At the r2SCAN meta-GGA level, Y2PtN2 (space group I4/mmm) shows a rms displacement along one axis at 0 K (Y) of 0.034 Å, a rms displacement along one axis at 0 K (Pt) of 0.032 Å and a rms displacement along one axis at 0 K (N) of 0.053 Å. At the r²SCAN+rVV10 level, Cs2Sn(NH2)6 (space group P-3) shows a rms displacement along one axis at 0 K (Cs) of 0.050 Å, a rms displacement along one axis at 0 K (Sn) of 0.042 Å, a rms displacement along one axis at 0 K (N) of 0.072 Å and a rms displacement along one axis at 0 K (H) of 0.150 Å.